Computed values

amorphous SiO2 with one OH group to six Si (modelled as Si36O75H6), reaction Si-OH + NH3 → Si-NH2 + H2O of one molecule with one Si-OH bond, at one 1.61 Å bond picked as typical, with the attacked Si bonded to 4 O, and the leaving O to 1 H and 1 Si at an angle of 125° to the bond
functional: r²SCAN+rVV10
remark: the glass is a bond-switching model
zero-point correction ΔE_ZPE for the intact molecule adjacent to the bond before reaction (vs. isolated molecule and pristine glass): 0.16 eV
ZPE correction to the barrier measured from the separated reactants (free gas and empty glass): -0.01 eV
ZPE correction to the reaction energy (relative to the free gas and the empty glass, by-product removed to the gas phase): -0.02 eV

amorphous carbon-doped silicon oxide (SiCOH) with a methyl/Si molar ratio of unity (represented by Si22C22O33H66), reaction Si-CH3 + NH3 → Si-NH2 + CH4 of one molecule with one Si-CH3 bond, at a typical Si–C linkage of 1.84 Å, target Si bonded to 3 O and 1 C, leaving C to 3 H and 1 Si, with Si–C–X angles of 109°, 111° and 113°
functional: r²SCAN+rVV10
remark: the glass is a bond-switching model; other bonds change too
zero-point correction ΔE_ZPE for the intact molecule adjacent to the bond before reaction (vs. isolated molecule and pristine glass): 0.16 eV

amorphous SiCN:H dielectric whose H atomic fraction is 39% (represented by Si36N22C28H54), reaction Si-N + NH3 → Si-NH2 + H-N of one molecule with one Si-N bond, one representative scissile bond of 1.72 Å making angles of 113° and 121° at N, first shells: 2 N and 2 C around the attacked Si, 3 Si around the leaving N
functional: r²SCAN+rVV10
remark: the glass is a bond-switching model
zero-point correction ΔE_ZPE for the intact molecule adjacent to the bond before reaction (vs. isolated molecule and pristine glass): 0.03 eV

densified glassy SiO2, reaction Si-O + HF → Si-F + H-O of one molecule with one Si-O bond, for one representative 1.63 Å Si–O bond, attacked Si coordinated by 4 O, leaving O by 2 Si, Si–O–Si angle 148°
functional: r²SCAN+rVV10
remark: the glass is a bond-switching model
zero-point correction ΔE_ZPE for the intact molecule adjacent to the bond before reaction (vs. isolated molecule and pristine glass): 0.09 eV
ZPE correction to the barrier measured from the separated reactants (free gas and empty glass): 0.00 eV
ZPE correction to ΔE_rxn (relative to the separated gas molecule and glass): 0.12 eV

H-containing amorphous SiBCN (8 at.% H, simulated as Si28B24N54C8H10), reaction Si-N + NH3 → Si-NH2 + H-N of one molecule with one Si-N bond, reaction at one typical 1.74 Å bond, where the attacked Si has 4 N ligands and the departing N binds 1 B and 2 Si at 116° and 121° to that bond
functional: r²SCAN+rVV10
remark: the glass is a bond-switching model; other bonds change too; this glass's gap and easiest reactions may be those of defects
zero-point correction ΔE_ZPE for the intact molecule adjacent to the bond before reaction (vs. isolated molecule and pristine glass): 0.18 eV

organosilicate glass (SiCOH) with CH2 as a quarter of its bridges (modelled as Si32C16O48H32), reaction Si-C + HF → Si-F + H-C of one molecule with one Si-C bond, at one 1.87 Å bond picked for a low product, with the attacked Si bonded to 2 O and 2 C, and the leaving C to 2 H and 2 Si at angles of 107°, 111° and 116° to the bond
functional: r²SCAN+rVV10
remark: the glass is a bond-switching model
zero-point correction ΔE_ZPE for the intact molecule adjacent to the bond before reaction (vs. isolated molecule and pristine glass): 0.07 eV
ZPE correction to the barrier measured from the separated reactants (free gas and empty glass): -0.03 eV
ZPE correction to ΔE_rxn (relative to the separated gas molecule and glass): 0.12 eV

Si30B8O72 glass (a borosilicate with cation ratio B:Si = 4:15), reaction B-O + NH3 → B-NH2 + H-O of one molecule with one B-O bond, for one 1.37 Å B–O bond selected for low product energy, attacked B coordinated by 3 O, leaving O by 2 B, B–O–B angle 130°
functional: r²SCAN+rVV10
remark: the glass is a bond-switching model
zero-point correction ΔE_ZPE for the intact molecule adjacent to the bond before reaction (vs. isolated molecule and pristine glass): 0.15 eV
ZPE correction to the barrier measured from the separated reactants (free gas and empty glass): 0.03 eV
ZPE correction to ΔE_rxn (relative to the separated gas molecule and glass): 0.11 eV

Si2N2O in non-crystalline form, reaction Si-O + HBr → Si-Br + H-O of one molecule with one Si-O bond, single typical site: bond length 1.63 Å, Si under attack with 2 O and 2 N neighbors, departing O with 2 Si neighbors and a bond angle of 135°
functional: r²SCAN+rVV10
remark: a learned potential made the glass
zero-point correction ΔE_ZPE for the intact molecule adjacent to the bond before reaction (vs. isolated molecule and pristine glass): 0.09 eV
ZPE correction to ΔE_rxn (relative to the separated gas molecule and glass): 0.15 eV